Computed values

Task: estimate the HSE06 on r²SCAN geometries result for an O atom (bonded to 3 In and 1 Zn; 3.97 Å from the defect) at an O vacancy (charge +2; the missing O was bonded to 2 In, 1 Ga and 1 Zn; nearest metals Ga at 2.3 Å, In at 2.3 Å, In at 2.5 Å, Zn at 2.7 Å and In at 3.6 Å) in amorphous phase of In-Ga-Zn-O with 4:1:1 cation stoichiometry (remark: such values missed their lab check; a learned potential made the glass; includes a lasting rearrangement of the glass).
Answer: quadrupole coupling C_Q of ¹⁷O 1.46 MHz

Q: What does LAK on r²SCAN geometries give for an O atom (bonded to 2 In, 1 Ga and 1 Zn; 3.20 Å from the defect) at an O vacancy (charge +2; the missing O was bonded to 2 In and 2 Zn; nearest metals Zn at 2.2 Å, Zn at 2.7 Å, In at 2.9 Å, Ga at 3.1 Å and Ga at 3.1 Å) in amorphous phase of In-Ga-Zn-O with 3:1:1 cation stoichiometry (remark: such values missed their lab check; a learned potential made the glass)?
A: The quadrupole coupling C_Q of ¹⁷O is 2.74 MHz.

Q: What does HSE06 on r²SCAN geometries give for an O atom (bonded to 1 Ga and 3 Zn; 3.03 Å from the defect) at an O vacancy (charge +2; the missing O was bonded to 1 Ga and 3 Zn; nearest metals Zn at 2.0 Å, Zn at 2.5 Å, Zn at 2.7 Å, Ga at 2.8 Å and Ga at 3.1 Å) in amorphous In-Ga-Zn oxide (In:Ga:Zn = 1:3:6) (remark: such values missed their lab check; a learned potential made the glass; includes a lasting rearrangement of the glass)?
A: The quadrupole coupling C_Q of ¹⁷O is 2.75 MHz.

Task: estimate the r2SCAN result for an O atom (neighbours In at 2.08 Å (which has 5 O), In at 2.17 Å (5 O), In at 2.31 Å (6 O), In at 2.42 Å (6 O); 2.47 Å from the defect) at an O vacancy (charge +2; the missing O was bonded to 4 In; nearest metals In at 2.3 Å, In at 2.4 Å, In at 2.4 Å, In at 2.8 Å and In at 3.4 Å) in amorphous In-Ga-Zn oxide (In:Ga:Zn = 10:1:1) (remark: such values missed their lab check; a learned potential made the glass).
Answer: quadrupole coupling C_Q of ¹⁷O 2.58 MHz and field-gradient asymmetry η 0.35

Q: What does LAK on r²SCAN geometries give for an O atom (bonded to 1 In, 1 Ga and 1 Zn; 3.24 Å from the defect) at interstitial H (charge -1; as H on metal; nearest metals Ga at 1.6 Å, Zn at 3.0 Å, In at 3.0 Å, Zn at 3.1 Å and Ga at 3.2 Å) in InGaZnO4 (amorphous, quench rate = 270 K/ps) (remark: such values missed their lab check; a learned potential made the glass; usually not the lowest form at this charge; includes a lasting rearrangement of the glass)?
A: The quadrupole coupling C_Q of ¹⁷O is 4.48 MHz.

Task: estimate the LAK on r²SCAN geometries result for an O atom (bonded to 2 Ga and 1 Zn; 2.66 Å from the defect) at an O vacancy (charge +2; the missing O was bonded to 3 Ga; nearest metals Ga at 2.4 Å, Ga at 2.5 Å, Ga at 2.6 Å, Ga at 2.8 Å and Zn at 3.0 Å) in Ga-Zn-O in the amorphous phase (Ga:Zn at. ratio 2:1) (remark: such values missed their lab check; a learned potential made the glass; includes a lasting rearrangement of the glass; the sign means little, as η is near 1).
Answer: quadrupole coupling C_Q of ¹⁷O -5.11 MHz

Task: estimate the r2SCAN result for an O atom (bonded to 2 In and 1 Zn; to 1 In and 3 Zn without the defect; 2.18 Å from the defect) at an O vacancy (charge +2; the missing O was bonded to 3 In; nearest metals In at 2.1 Å, In at 2.3 Å, In at 2.9 Å, Zn at 2.9 Å and Zn at 3.1 Å) in In-Zn-O in the amorphous phase (In:Zn at. ratio 1:5) (remark: such values missed their lab check; a learned potential made the glass; includes a lasting rearrangement of the glass).
Answer: quadrupole coupling C_Q of ¹⁷O 5.26 MHz and field-gradient asymmetry η 0.15

Task: estimate the LAK on r²SCAN geometries result for an O atom (bonded to 3 Ga; 3.75 Å from the defect) at interstitial H (charge +1; as a hydroxyl; nearest metals Ga at 2.4 Å, Ga at 2.5 Å, Ga at 2.6 Å, Ga at 2.6 Å and Ga at 2.7 Å) in Ga2O3 in the amorphous state (remark: such values missed their lab check; a learned potential made the glass).
Answer: quadrupole coupling C_Q of ¹⁷O 3.88 MHz

Task: estimate the HSE06 on r²SCAN geometries result for an O atom (bonded to 1 In and 3 Zn at 1.99 to 2.15 Å) in In-Zn-O in the amorphous phase (In:Zn at. ratio 1:2) (quenched structure 2, no defects) (remark: such values missed their lab check; a learned potential made the glass).
Answer: quadrupole coupling C_Q of ¹⁷O 3.04 MHz

Q: What does HSE06 on r²SCAN geometries give for an O atom (bonded to 1 In, 1 Ga and 1 Zn at 1.82 to 2.05 Å) in amorphous phase of In-Ga-Zn-O with 2:2:1 cation stoichiometry (quenched structure 7, no defects) (remark: such values missed their lab check; a learned potential made the glass)?
A: The quadrupole coupling C_Q of ¹⁷O is 4.90 MHz.

Q: What does HSE06 on r²SCAN geometries give for an O atom (bonded to 1 In, 1 Ga and 1 Zn; to 2 In, 1 Ga and 1 Zn without the defect; 1.97 Å from the defect) at an O vacancy (charge +2; the missing O was bonded to 1 Ga and 3 Zn; nearest metals Ga at 1.8 Å, Zn at 2.0 Å, Zn at 2.2 Å, Zn at 2.7 Å and In at 3.6 Å) in amorphous phase of In-Ga-Zn-O with 2:1:2 cation stoichiometry (remark: such values missed their lab check; a learned potential made the glass)?
A: The quadrupole coupling C_Q of ¹⁷O is 4.55 MHz.

Task: estimate the r2SCAN result for an O atom (bonded to 1 In, 1 Ga and 2 Zn at 1.88 to 2.13 Å) in amorphous In-Ga-Zn oxide (In:Ga:Zn = 2:3:1) (defect-free, quenched sample 1) (remark: such values missed their lab check; a learned potential made the glass).
Answer: quadrupole coupling C_Q of ¹⁷O 2.82 MHz and field-gradient asymmetry η 0.83

Task: estimate the r2SCAN result for an O atom (bonded to 2 In and 2 Zn; 2.90 Å from the defect) at an O vacancy (charge 0; the missing O was bonded to 3 In; nearest metals In at 1.8 Å, In at 1.9 Å, In at 2.7 Å, Zn at 3.0 Å and Zn at 3.3 Å) in In-Zn-O in the amorphous phase (In:Zn at. ratio 1:1) (remark: such values missed their lab check; a learned potential made the glass).
Answer: quadrupole coupling C_Q of ¹⁷O 2.30 MHz and field-gradient asymmetry η 0.29

Q: What does r²SCAN with semicore states give for an O atom (bonded to 1 In, 1 Ga and 2 Zn at 1.84 to 2.13 Å) in amorphous phase of In-Ga-Zn-O with 3:1:2 cation stoichiometry (quenched structure 2, no defects) (remark: such values missed their lab check; a learned potential made the glass)?
A: The quadrupole coupling C_Q of ¹⁷O is -2.24 MHz.

Q: What does HSE06 on r²SCAN geometries give for an O atom (bonded to 2 Ga and 2 Zn; 3.81 Å from the defect) at interstitial H (charge +1; as a hydroxyl; nearest metals Ga at 2.4 Å, Ga at 2.6 Å, Zn at 2.6 Å, Zn at 2.6 Å and Zn at 2.6 Å) in Ga-Zn-O in the amorphous phase (Ga:Zn at. ratio 1:1) (remark: such values missed their lab check; a learned potential made the glass; includes a lasting rearrangement of the glass)?
A: The quadrupole coupling C_Q of ¹⁷O is 2.67 MHz.

Task: estimate the r2SCAN result for an O atom (bonded to 3 In and 1 Zn; 2.56 Å from the defect) at an O vacancy holding two H (charge 0; as two H on metals; the missing O was bonded to 1 In, 1 Ga and 1 Zn; nearest metals Zn at 1.9 Å, Ga at 1.9 Å, In at 2.3 Å, Zn at 3.4 Å and Zn at 3.5 Å) in amorphous phase of In-Ga-Zn-O with 5:1:6 cation stoichiometry (remark: such values missed their lab check; a learned potential made the glass).
Answer: quadrupole coupling C_Q of ¹⁷O -2.60 MHz and field-gradient asymmetry η 0.27

Q: What does r2SCAN give for an O atom (bonded to 2 In, 1 Ga and 1 Zn; 3.29 Å from the defect) at an O vacancy (charge +2; the missing O was bonded to 2 In and 1 Zn; nearest metals Zn at 2.1 Å, In at 2.2 Å, In at 2.3 Å, In at 3.3 Å and Zn at 3.5 Å) in amorphous phase of In-Ga-Zn-O with 2:1:3 cation stoichiometry (remark: such values missed their lab check; a learned potential made the glass; the sign means little, as η is near 1)?
A: The quadrupole coupling C_Q of ¹⁷O is 3.63 MHz and the field-gradient asymmetry η is 0.95.

Q: What does LAK on r²SCAN geometries give for an O atom (bonded to 3 In; 2.70 Å from the defect) at interstitial H (charge -1; as H on metal; nearest metals In at 1.8 Å, In at 2.2 Å, In at 2.8 Å, In at 3.4 Å and In at 3.5 Å) in In2O3 in the amorphous state (remark: such values missed their lab check; a learned potential made the glass; usually not the lowest form at this charge)?
A: The quadrupole coupling C_Q of ¹⁷O is 3.63 MHz.

Q: What does r2SCAN give for an O atom (bonded to 1 In and 2 Ga; to 2 In and 2 Ga without the defect; 2.98 Å from the defect) at interstitial H (charge -1; as H on metal; nearest metals In at 1.9 Å, In at 2.3 Å, In at 2.7 Å, In at 3.2 Å and Ga at 3.4 Å) in amorphous In-Ga oxide (In:Ga = 1:1) (remark: such values missed their lab check; a learned potential made the glass; usually not the lowest form at this charge)?
A: The quadrupole coupling C_Q of ¹⁷O is 4.00 MHz and the field-gradient asymmetry η is 0.59.

Q: What does r2SCAN give for an O atom (bonded to 4 In; 3.99 Å from the defect) at an O vacancy holding one H (charge -1; as H on metal; the missing O was bonded to 2 In and 1 Ga; nearest metals In at 1.9 Å, In at 2.1 Å, Ga at 2.9 Å, In at 3.1 Å and Ga at 3.2 Å) in amorphous phase of In-Ga-Zn-O with 4:2:3 cation stoichiometry (remark: such values missed their lab check; a learned potential made the glass; it may ionize in a larger cell; metals trap two of the electrons, and in HSE06 such forms are almost never as stable as charge +1; includes a lasting rearrangement of the glass)?
A: The quadrupole coupling C_Q of ¹⁷O is -1.44 MHz and the field-gradient asymmetry η is 0.56.

Task: estimate the HSE06 on r²SCAN geometries result for an O atom (bonded to 1 In and 3 Zn; 3.87 Å from the defect) at interstitial H (charge +1; as a hydroxyl; nearest metals Ga at 2.4 Å, Zn at 2.6 Å, In at 2.6 Å, Ga at 3.1 Å and Ga at 3.5 Å) in amorphous phase of In-Ga-Zn-O with 1:1:4 cation stoichiometry (remark: such values missed their lab check; a learned potential made the glass; the sign means little, as η is near 1).
Answer: quadrupole coupling C_Q of ¹⁷O -2.60 MHz

Task: estimate the HSE06 on r²SCAN geometries result for an O atom (neighbours Ga at 1.80 Å (which has 4 O), Zn at 1.96 Å (4 O), In at 2.12 Å (6 O); 3.21 Å from the defect) at interstitial H (charge -1; as H on metal; nearest metals Zn at 1.6 Å, In at 1.8 Å, In at 3.2 Å, In at 3.4 Å and Ga at 3.5 Å) in amorphous In-Ga-Zn oxide (In:Ga:Zn = 2:1:1) (remark: such values missed their lab check; a learned potential made the glass; usually not the lowest form at this charge; includes a lasting rearrangement of the glass).
Answer: quadrupole coupling C_Q of ¹⁷O 4.85 MHz and field-gradient asymmetry η 0.74

Q: What does r2SCAN give for an O atom (bonded to 1 In and 2 Ga at 1.82 to 2.14 Å) (the higher in coupling of 2 such) in amorphous phase of In-Ga-Zn-O with 1:3:2 cation stoichiometry (quenched structure 4, no defects) (remark: such values missed their lab check; a learned potential made the glass)?
A: The quadrupole coupling C_Q of ¹⁷O is 5.18 MHz and the field-gradient asymmetry η is 0.24.

Task: estimate the HSE06 on r²SCAN geometries result for an O atom (bonded to 2 In, 1 Ga and 1 Zn; to 1 In, 1 Ga and 1 Zn without the defect; 3.67 Å from the defect) at interstitial H (charge -1; as a hydroxyl; nearest metals Ga at 2.4 Å, In at 2.8 Å, In at 2.9 Å, In at 3.1 Å and Ga at 3.1 Å) in amorphous phase of In-Ga-Zn-O with 3:2:1 cation stoichiometry (remark: such values missed their lab check; a learned potential made the glass; metals trap two of the electrons, and in HSE06 such forms are almost never as stable as charge +1; includes a lasting rearrangement of the glass).
Answer: quadrupole coupling C_Q of ¹⁷O 2.59 MHz

Task: estimate the LAK on r²SCAN geometries result for an O atom (bonded to 2 In and 1 Ga at 1.88 to 2.10 Å) in In-Ga-O in the amorphous phase (In:Ga at. ratio 3:1) (quenched structure 4, no defects) (remark: such values missed their lab check; a learned potential made the glass).
Answer: quadrupole coupling C_Q of ¹⁷O 5.79 MHz